According to DFT (r2SCAN), the aluminum–zirconium complex (AlLa–ZrLa) in hexagonal lanthanum oxide in No. 164 (charge -1, atom: Al with 4 O at 1.77 to 1.83 Å, 1 Zr at 3.17 Å and 2 La at 3.23 Å, part of the defect) has a ground-state Bader charge of Al of 2.45 e.

At the r2SCAN on r2SCAN+rVV10 geometries level, reacted H2O2 (split into OH (on Ge and Si) and OH (on Si)) on p(2×2) asymmetric-dimer phase of clean Si0.5Ge0.5(100) (coverage 0.82 per nm²) (remark: one random arrangement of the alloy; other products may be lower) shows a change in vacuum level on adsorption (after minus before) of -0.30 eV.

At the DFT (r2SCAN) level, substitutional sulfur on the oxygen site (SO) in ordered Hf0.5Zr0.5O2 in No. 7 (on the O site with 2 Hf + 2 Zr neighbours at a mean 2.19 Å, net spin 0 μB at charge +4 and 1 μB at charge +3, in a metastable form at charge +3) (remark: it has rearranged away from the named sites; one charge is never the lowest (negative U); one vibration describes it poorly; such values missed their lab check) shows a HR factor, q = +4, starting at the q = +3 geometry of 55, an effective phonon energy at charge +4, +4/+3 configuration coordinate of 40 meV, a HR factor, q = +3, starting at the q = +4 geometry of 60 and an effective phonon energy at charge +3, +4/+3 configuration coordinate of 30 meV.

At the DFT (r2SCAN) level, interstitial H next to interstitial H in 3C-SiC in F-43m (3C polytype, charge 0, Cs symmetry, local vibrational mode: the 2nd highest of 5, mainly a stretch of Si-H) shows a 1D anharmonic fundamental frequency along this mode of 2203 cm-1, an anharmonic first-overtone frequency of 4348 cm-1, an anharmonically corrected fundamental band position after H-to-D exchange of 1591 cm-1, an anharmonic H/D frequency ratio of 1.385 and a percentage change in wavenumber from harmonic to anharmonic of -2.6 %.

At the B2GP-PLYP-D3(BJ)//ωB97X-D3(BJ) level, gaseous MnCp(C2H4)(CO)2 (name: dicarbonyl(cyclopentadienyl)(ethylene)manganese) (remark: not checked against measurements) shows a vertical ionisation energy (VIE) of 7.88 eV.

According to hybrid DFT (HSE06), polar orthorhombic ZrO2 (space group 29) with cation-site Eu at 12.5% and compensating O vacancies on 3.12% of the O sublattice (stress-free, one quasi-random Zr28Eu4O62 cell, single domain, axis 1 the long one and 3 along the polarization as counted from fluorite) (remark: not checked against measurements; a more distorted form of the stress-free polar phase is lower) has a piezoelectric constant e31 of -0.72 C/m², a piezoelectric constant e32 of -1.02 C/m², a piezoelectric constant e15 of -0.05 C/m² and a piezoelectric constant e24 of 0.73 C/m².

At the harmonic transition-state theory on rev-vdW-DF2 level, the elementary step CH3CH2I* → CH2CH2I* + H* on Mo(110) precovered with 2.3 cyclopentadienyl groups per nm² (1.75 nm² cell) (remark: this method missed its lab check on clean surfaces' barriers; an adsorbed state may be short-lived; the saddle is mainly another motion than the bond's breaking; further bonds break past the saddle) shows a base-10 logarithm of the per-site reverse rate constant in s⁻¹ at 300 °C and unit coverages of 12.8.

At the rev-vdW-DF2 level, the reaction Ni(CH3N(CH3)CH2C(CH3)O)(dmap)* → Ni(dmap)* + CH3N(CH3)CH2C(CH3)O* on Ni-terminated δ-Ni2Si(100) (axes b < a < c) (dmap: 1-dimethylamino-2-propoxide) (remark: this method missed its lab check) shows an activation energy from the adsorbed reactant of 0.44 eV.

According to hybrid DFT (HSE06), the hydrogen–oxygen complex (H_i–O_i) in beta-gallium oxide in No. 12 (net spin 1 μB at charge +2 and 0 μB at charge +1) (remark: the pair isn't bound at some charges; the host also self-traps holes; from an extrapolated curve; such barriers missed their lab check, and real ones can be far lower) has a classical barrier to hole trapping by the defect in charge state +1, from configuration-coordinate curves of 0.07 eV and a non-radiative hole-capture barrier by Marcus theory, starting from charge state +1 of 0.09 eV.

At the HSE06 on r2SCAN geometries level, a Ga atom (bonded to 4 O; 3.90 Å from the defect) at interstitial H (charge -1; as a hydroxyl; nearest metals Ga at 2.6 Å, Ga at 2.6 Å, In at 2.6 Å, Ga at 2.6 Å and In at 2.7 Å) in amorphous InGaZnO_x (In/Ga/Zn molar ratio 3/2/1) (remark: such values missed their lab check; a learned potential made the glass; it may ionize in a larger cell; metals trap two of the electrons, and in HSE06 such forms are almost never as stable as charge +1) shows a NQCC C_Q for Ga-71 of -18.1 MHz.

At the DFT (r2SCAN) level, Ti impurity at a Σ19 [1-10](331) symmetric tilt GB in fcc Al (substituting on the most compressed Al site, one solute atom per 0.87 nm²) (remark: this method missed its lab check; may depend on the cell's size) shows an impurity segregation energy with respect to the substitutional position in bulk Al (negative = attractive) of -0.08 eV.

At the HSE06-D3(BJ)//r2SCAN+rVV10 level, the reaction Co* + en(g) → Co(en)* (en = ethylenediamine) at the added Co atom (originally bonded to 4 Cl) on (10-14) surface of CoCl2 with one extra CoCl2 unit (1.49 nm² cell) (remark: not checked against measurements) shows a ΔE_uptake of the ligand of -2.41 eV.

According to DFT (r2SCAN), an O atom (bonded to 1 In and 3 Zn; 2.89 Å from the defect) at interstitial H (charge -1; as a hydroxyl; nearest metals Zn at 2.4 Å, In at 2.4 Å, Zn at 2.4 Å, In at 2.5 Å and Zn at 2.9 Å) in amorphous In-Ga-Zn oxide (In:Ga:Zn = 5:1:6) (remark: not checked against measurements; a learned potential made the glass; the structure isn't a minimum in HSE06; it may ionize in a larger cell; metals trap two of the electrons, and in HSE06 such forms are almost never as stable as charge +1; without the cell's charged background, about 0.2 eV higher per unit of positive charge; with the core hole its sign may differ) has an initial-state O 1s binding energy relative to the average for oxygen in the defect-free film of 0.08 eV and an O 1s binding energy shift without final-state effects, relative to the same atom in the absence of the defect of -0.04 eV.

According to ωB97M-V without VV10//ωB97X-D3(BJ), gaseous Ti(OMe)4(AsH3) (name: (arsine)tetramethoxotitanium) (remark: not checked against measurements) has an isotropic static electronic polarizability of 21.4 Å3.

According to HSE06 ΔSCF on r2SCAN+rVV10 geometries, a Cl atom (bonded to Zr, and to Hf of the surface; one of 2 alike) of intact adsorbed ZrCl4 on bare monoclinic HfO2(001) (coverage 0.95 per nm²) (remark: not checked against measurements; the surface is metastable, as it has a lower form; partly dissociated, with a bond stretched by over 18%; a bond of the surface opens) has an E_B(Cl 2p3/2) − E_B(Cl 2p3/2, Cl bonded to Zr in ZrCl4 gas) of -1.86 eV.

At the binary-encounter-Bethe (BEB) theory on G0W0 levels//ωB97X-D3(BJ) level, gaseous Si(OMe)2(OtBu) (name: (tert-butoxo)dimethoxosilicon) (remark: not checked against measurements) shows a total electron impact ionisation cross-section at 8 eV of 0.0290 Å², a total electron impact ionisation cross-section at 10 eV of 0.261 Å², a total electron impact ionisation cross-section at 12 eV of 0.787 Å², a total electron impact ionisation cross-section at 15 eV of 2.97 Å², a total electron impact ionisation cross-section at 20 eV of 8.47 Å² and a total electron impact ionisation cross-section at 30 eV of 16.8 Å².